Simulation summary

| Compound | Symmetry | Case | Functional | Remark | Result |
|---|---|---|---|---|---|
| Pd9ZrSb2 | P4/mmm | neutral zirconium-on-antimony antisite defect, 24-atom cell | LAK | - | DOS near EF (about ±0.4 eV) 0.375 states/eV per atom |
| NbTi2B4 (100) surface | Immm | 7.6 Å film | r²SCAN+SOC | doubtful: it includes the strain energy of another functional's geometry | surface formation energy 3.48 J m-2 |
| Ir3Ca2Si | R-3m | neutral iridium monovacancy, 24-atom cell, from the pure elements | optB86b-vdW | doubtful: it includes the strain energy of another functional's geometry | defect formation energy 1.47 eV |
| beta-Mg2SiO4 | - | lead-on-silicon substitution, 1 in 8 | DFT (LDA) | doubtful: it includes the strain energy of another functional's geometry | energy of substitution 7.25 eV |
| AlCaAsO (11-20) surface | P6_3mc | 3.9 Å film | DFT (LDA) | doubtful: it includes the strain energy of another functional's geometry | surface formation energy 0.86 J m-2 |
| AlCo2Mn | Fm-3m | - | DFT-HSE06 | - | DOS near EF (about ±0.4 eV) 0.472 states/eV per atom; degree of spin polarisation around EF -44.78 %; largest atomic spin magnetic moment 3.910 μB |
| Al4RhIr | C2/m | - | DFT-r2SCAN | - | DOS near EF (about ±0.2 eV) 0.197 states/eV per atom |
| AgPd2Sb (110) surface | Fm-3m | 11.4 Å film | WC | - | DOS near EF (about ±0.2 eV) 0.522 states/eV per atom |
| Ru3Cu2O8 (100) surface | C2/m | 9.4 Å film | DFT-PBEsol | - | DOS near EF (about ±0.2 eV) 0.674 states/eV per atom; degree of spin polarisation around EF -25.15 %; largest atomic spin magnetic moment 0.719 μB |
| Co5Pd3 | I4/mmm | - | DFT-PBEsol | - | length of lattice vector a 5.177 angstrom; unit-cell edge length c 7.270 angstrom |
| Mg2Pt3Pd8 | P-1 | - | MGGAC | - | DOS near EF (about ±0.4 eV) 0.993 states/eV per atom |
| Ga4InCu3Y2 | C222 | tin-on-gallium substitution (site 1 of 3), 1 in 12 | DFT-PBEsol | - | DOS near EF (about ±0.4 eV) 0.346 states/eV per atom |
| Sc2Cu2Sn | Cmmm | (110) surface, 11.9 Å film | r²SCAN+SOC | - | DOS near EF (about ±0.2 eV) 0.707 states/eV per atom |
| CuTiGe | Pnma | (010) surface, 5.7 Å film | r²SCAN+SOC | doubtful: it includes the strain energy of another functional's geometry | surface formation energy 1.92 J m-2 |
| MgCaNa2Br6 | R3 | - | DFT-PBEsol | - | volume 28.5 Å^3/atom |
| W3TaS7Te | P3m1 | - | HSE06+D3(BJ) | - | DOS near EF (about ±0.4 eV) 0.167 states/eV per atom |
| K4H2ClBr | P2/m | - | DFT-r2SCAN | - | length of lattice vector a 7.460 angstrom; lattice constant b 4.306 angstrom; unit-cell edge length c 7.513 angstrom |
| CsSrBiBr6 | P312 | neutral Bi-on-Br antisite, 27-atom cell | DD-r²SCANH | - | calculated max. energy gap near EF 3.563 eV; calculated ε(lowest unoccupied) − ε(highest occupied) 3.563 eV; total magnetic moment per cell 2 μB; largest atomic spin magnetic moment 1.030 μB |
| Al | - | (10-11) film, about 11 Å thick | WC | - | WF 3.91 eV |
| Hf6AgSb2 | - | (10-10) film, about 13 Å thick (on the ordered crystal's own axes), with Sc for the outermost Hf | DFT-HSE06 | - | calculated band-gap energy 0.00 eV |
| Hf2MgC | R-3m | - | DFT-r2SCAN | - | DOS near EF (about ±0.2 eV) 0.433 states/eV per atom; Fermi-surface average of vF 3.949 10⁵ m/s |
| Au2Pd3Pt | P4/mmm | - | DFT-PBEsol | - | E_form -0.05 eV per atom |
| NiPt4 | I4/m | - | EAM (force field) | - | volume 14.1 Å^3/atom |
| Nb14WFe | P4/mmm | neutral Nb vacancy (site 1 of 5), 32-atom cell | DFT-HSE06 | - | DOS near EF (about ±0.4 eV) 0.912 states/eV per atom |